alpha-quartz SiO2 (P3221) / BKS (force field) / energy relative to the Pccn phase -28.95 meV/atom